{"formula": "bare β-Si3N4(0001)", "case": "surface Si atom (bonded to 3 N, and to C of the adsorbate; 0.3 Å below the adsorbate-free surface's top heavy atom) beside reacted Pt(MeCp)Me3 (split into C9H15Pt (on N and Si) and H (on N)), coverage 0.67 per nm²", "xc": "r²SCAN ΔSCF on r²SCAN+rVV10 geometries", "remark": "its lab check passed, but had no case like this; the surface is metastable, as it has a lower form; other products may be lower", "binding energy E_b of the silicon 2p3/2 level with respect to the vacuum level of the surface without adsorbates (calibrated to one measured line) [eV]": 106.37, "ΔE_B(Si 2p3/2) relative to the substrate line [eV]": -0.44, "Si 2p3/2 core-level shift excluding final-state screening, relative to the same line of the substrate [eV]": -0.33, "final-state (screening) contribution to the Si 2p3/2 binding energy shift from the substrate line [eV]": -0.11}
{"formula": "Si(100)-(2×1), with one Cl on each dimer atom", "case": "surface Si atom (bonded to 3 Si, and to Si of the adsorbate; 1.9 Å below the adsorbate-free surface's top heavy atom) beside reacted SiF2 (turned into ClF2Si (with Cl from the slab, on Si)), coverage 0.85 per nm²", "xc": "r²SCAN ΔSCF on r²SCAN+rVV10 geometries", "remark": "its lab check passed, but had no case like this; other products may be lower", "binding energy E_b of the silicon 2p3/2 level with respect to the vacuum level of the surface without adsorbates (calibrated to one measured line) [eV]": 105.03, "ΔE_B(Si 2p3/2) relative to the substrate line [eV]": 0.10, "Si 2p3/2 core-level shift excluding final-state screening, relative to the same line of the substrate [eV]": -0.03, "final-state (screening) contribution to the Si 2p3/2 binding energy shift from the substrate line [eV]": 0.13}
{"formula": "bare, unpassivated (001) surface of the C54 polymorph of TiSi2", "case": "surface Si atom (bonded to 4 Ti and 2 Si, and to S of the adsorbate; level with the adsorbate-free surface's top heavy atom) beside intact adsorbed COS, surface concentration Γ = 0.64 nm⁻²", "xc": "PBEsol ΔSCF on r²SCAN+rVV10 geometries", "remark": "its lab check passed, but had no case like this; the thin slab distorts; the surface is metastable, as it has a lower form; partly dissociated, with a bond stretched by over 18%", "Si 2p3/2 BE (vs. E_F, one-point calibration to experiment) [eV]": 99.93, "ΔE_B(Si 2p3/2) relative to the substrate line [eV]": 0.78}
{"formula": "bare (010) surface of NiSi (space group Pnma, b < a and b < c)", "case": "Si atom (bonded to 2 Cl, and to 2 Si of the surface) of intact adsorbed SiCl2, surface concentration Γ = 0.89 nm⁻²", "xc": "RPBE ΔSCF on r²SCAN+rVV10 geometries", "remark": "its lab check passed, but had no case like this; the thin slab distorts; the surface is metastable, as it has a lower form; at best metastable, as a reacted form is lower", "Si 2p3/2 BE (vs. E_F, one-point calibration to experiment) [eV]": 100.69, "ΔE_B(Si 2p3/2) relative to the substrate line [eV]": 1.02}
{"formula": "(OH + H)/Si0.5Ge0.5(100) (Si–OH and Ge–H on each dimer, alternate sides of the row)", "case": "Si atom (in SiH3; bonded to 3 H, and to O of the surface) of the adsorbed product of the step O-H* + SiH3(NiPr2) → O-SiH3* + HNiPr2, surface concentration Γ = 0.82 nm⁻²", "xc": "HSE06 ΔSCF on r²SCAN+rVV10 geometries", "remark": "its lab check passed, but had no case like this; one random arrangement of the alloy; the product may have lower forms", "binding energy E_b of the silicon 2p3/2 level with respect to the vacuum level of the surface without adsorbates (calibrated to one measured line) [eV]": 106.00, "ΔE_B(Si 2p3/2) relative to the substrate line [eV]": 2.26}
{"formula": "bare Pt(111)", "case": "Si atom (in ClH2Si; bonded to 2 H and Cl, and to Pt of the surface) of the adsorbed product of the step SiH2Cl2 → SiH2Cl* + Cl*, coverage 0.94 per nm²", "xc": "PBEsol ΔSCF on r²SCAN+rVV10 geometries", "remark": "its lab check passed, but had no case like this; the program warned about the relaxation's electronic state; the product may have lower forms", "Si 2p3/2 BE (vs. E_F, one-point calibration to experiment) [eV]": 100.15}